{"compound": "NpSbS", "space_group": "P4/nmm", "method": "PET-OMat-S (machine-learned potential)", "bulk modulus K [GPa]": 64}
{"compound": "Fe4Ni2CdGa", "space_group": "P-4m2", "method": "DFT-PBEsol", "V/N [A^3/atom]": 12.1}
{"compound": "C6H8N10O10", "space_group": "P-1", "system": "at 3 GPa", "method": "r²SCAN+D3(BJ)", "electron effective mass m* [m0]": 3.93}
{"compound": "C8H9N3O2Se2", "space_group": "P-1", "system": "on the lattice of C8H9N3O2S2", "method": "r²SCAN+D3(BJ)", "bulk modulus K [GPa]": 22}
{"compound": "BaMnWO6", "space_group": "P312", "method": "DFT (r2SCAN)", "c44 [GPa]": 35.26, "largest atomic spin magnetic moment [Bohr magnetons]": 2.838, "VRH Poisson's ratio": 0.318, "longitudinal wave velocity of the polycrystalline aggregate [km/s]": 5.165, "isotropic aggregate V_S [km/s]": 2.666, "Debye temperature from elastic constants [K]": 364.7}
{"compound": "Sc2Pd2Sn", "space_group": "P4/mbm", "method": "BLYP", "electronic density of states near the Fermi level (within about 0.2 eV) [states/eV per atom]": 0.619}
{"compound": "CoCuAs", "space_group": "F-43m", "method": "hybrid DFT (HSE06)", "⟨v_F⟩ [10⁵ m/s]": 6.848}
{"compound": "C8H14O4", "space_group": "P1", "system": "+0.5% biaxial strain in the (010) plane", "method": "rVV10", "E(ε) − E(0) [meV per atom]": 0.011, "mean biaxial stress (tension positive) [GPa]": 0.086}
{"compound": "V2NbCu3", "space_group": "P4/mmm", "method": "DFT-PBEsol", "ρ [g/cm3]": 8.244, "average nearest-neighbor distance ⟨d_NN⟩ [Å]": 2.595, "unit-cell edge length a [Å]": 2.599, "cell length c [Å]": 11.49, "average Cu-site bond length (12 nearest neighbors) [Å]": 2.637}
{"compound": "CCl3F3Si", "space_group": "C2/m", "system": "at 1.5 GPa", "method": "HSE12", "calculated lowest direct bandgap [eV]": 8.274}
{"compound": "Ta5Cr", "space_group": "P-3m1", "method": "MACE-MPA-0 (machine-learned potential)", "formation enthalpy [eV atom⁻¹]": 0.06}
{"compound": "Cu2ZnZrSe3Te", "space_group": "Cm", "method": "DFT-PBEsol", "ρ [g/cm3]": 6.152, "average nearest-neighbor distance ⟨d_NN⟩ [Å]": 2.419, "unit-cell edge length a [Å]": 7.695, "b lattice parameter [Å]": 8.170, "cell length c [Å]": 6.389, "angle β between the conventional lattice vectors a and c [°]": 119.4}